Computed values

compound; space group; case; method; remark; result
Sr2MnFeO6; P4/mmm; +0.75% biaxial strain in the (001) plane; PBEsol; doubtful; "N(E) within ~0.2 eV of EF 0.257 states/eV per atom; spin polarization near the Fermi level 31.08 %"
Fe₂CoNi; Pmmm, No. 47; -; PBEsol; -; atomic volume 10.8 Å^3/atom
TaMoC₂; P4/mmm, No. 123; -; optB88-vdW; -; "N(E) within ~0.2 eV of EF 0.474 states/eV per atom; ⟨vF⟩ 6.754 10⁵ m/s"
ZrTaSe₄; -; freestanding sheet; PBE; -; "average nearest-neighbor distance ⟨dNN⟩ 2.633 angstrom; vertical distance between the top and bottom atoms 3.282 angstrom; lattice constant a 3.632 angstrom; unit-cell parameter b 6.311 angstrom; mean bond length between the Zr site and its 6 nearest neighbours 2.692 angstrom"